[r²SCAN+D4] C3N3Cl3 (C2/c), (11-1) surface: surface energy σ = 0.11 J m-2
[r2SCAN] Cu13Ga2 (C2/m), (51-2) surface: surface energy σ = 1.41 J m-2
[r2SCAN] rubidium lithium cadmium sulfide RbLiCd3S4 (Cm, No. 8), (100) surface plane: surface energy σ = 0.38 J m-2
[r²SCAN+D4] P4Se5(110) surface (Pna21, No. 33): surface energy σ = 0.15 J m-2
[r2SCAN] Co5Al4Si (P4/mmm), (111) surface: surface energy σ = 2.33 J m-2
[r2SCAN] chalcopyrite ZnGeSb2(001) surface (I-42d, No. 122) (remark: may be polar): surface energy σ = 0.64 J m-2
[r2SCAN] HfVW intermetallic (Imma, No. 74), (211) surface plane: surface energy σ = 2.73 J m-2
[r²SCAN+rVV10] Te2Br2Cl2(001) surface (P1, No. 1): surface energy σ = 0.11 J m-2